DFT results

## CuInGa3(010) slab (space group P21/m), film thickness 7.8 Å
HSEsol results
work function Φ: 4.32 eV

## orthorhombic Cu2GeSe3 (space group Imm2), (010) surface, 17.5 Å film
PET-MAD-S 1.6 (machine-learned potential) results
E_surf: 0.30 J m-2

## Rb2AuBi (space group Cmcm), K atom occupying a Rb lattice site, 1 of 16 replaced
r²SCAN results
a-axis length: 11.17 Å
lattice parameter b: 7.992 Å
lattice parameter c: 7.095 Å
doped-site bond distance d_avg, averaged over the 15 nearest neighbours: 4.104 Å
ΔV/V (per-atom volumes): -0.726 %

## Co3IrAl4 (space group Pmmm)
PBEsol results
compression modulus: 206 GPa

## Ge6AsNO8F6 (space group R3)
LDA results
remark: doubtful: it includes the strain energy of another functional's geometry
heat of formation: -1.58 eV per atom

## Ta3NbC4 (space group R-3m)
HSE12 results
DOS within ~0.4 eV of E_F: 0.248 states/eV per atom

## Hf2NbSnS8 (space group P2/m), nanosheet, thickness 1 layer
rVV10 results
heat of formation: -1.12 eV per atom

## Rh9BiP5 (space group P1), near pair
HISS results
remark: doubtful: it includes the strain energy of another functional's geometry
pair interaction energy (negative = attractive): 0.640 eV

## Pt5B2(110) slab (space group C2/c), film thickness 9.0 Å
r²SCAN results
E_surf: 1.70 J m-2

## fluorite-type PtAl2 (space group Fm-3m)
r2SCAN+SOC results
DOS within ~0.4 eV of E_F: 0.369 states/eV per atom

## YLu3Sc4In4O2 (space group Amm2)
r²SCAN results
mean atomic volume: 21.8 Å3/atom

## Mg2CdZn2O5 (space group Imm2), Mn atom occupying a Zn lattice site (site 1 of 2), 1 of 10 replaced
PBEsol results
substitution energy: 0.43 eV